With r2SCAN, we obtain for an O atom (bonded to 2 In and 1 Ga; 3.85 Å from the defect) at an O vacancy (charge 0; the missing O was bonded to 2 In, 1 Ga and 1 Zn; nearest metals In at 1.8 Å, Zn at 1.9 Å, Ga at 2.2 Å, In at 2.7 Å and Zn at 3.2 Å) in InGaZnO₄ in the amorphous phase (remark: such values missed their lab check; a learned potential made the glass) a NQCC C_Q for ¹⁷O of 5.46 MHz and an asymmetry parameter η of the electric field gradient tensor of 0.46.